DFT results

[PET-OMAD-S (machine-learned potential)] trigonal MgS2Se2Zn3 (space group P3m1): formation energy from the elements = -0.85 eV atom⁻¹
[DFT (PBE)] orthorhombic ordered Hf0.25Ti0.75O2 (space group Cmmm), ε_biax = +0.5% in the (001) plane: computed minimum direct band gap = 2.143 eV
[DFT (PBEsol)] orthorhombic CoScSi (space group Pnma) (remark: doubtful: the average over energy may be far from the value at the Fermi level itself, and can even change the other way): density of states within about 0.4 eV of the Fermi energy = 0.562 states/eV per atom
[DFT (PBE)] AlVSe4 (space group I-4), -2.4% biaxial strain in the (001) plane: computed minimum direct band gap = 0.718 eV
[LAK] Pd, ε_biax = -3% in the (001) plane: computed E_g = 0.00 eV; vs measured: unstrained Pd (Fm-3m): band gap 0 eV (a metal, no gap)
[SevenNet-0+D3(BJ) (machine-learned potential)] Mg2SiO4 (space group P-3m1): formation energy from the elements = -2.88 eV atom⁻¹; vs measured: Mg2SiO4 (forsterite, Pnma): formation enthalpy -2178 kJ/mol (298 K)
[DFT-LDA] tetragonal AgI2Tl (space group P4/mmm) (remark: without LO-TO splitting): highest phonon wavenumber at q = 0 (without LO–TO splitting) = 115 cm-1
[PW91] hexagonal GePd2 (space group P63/mmc): atomic volume = 15.4 Å³/atom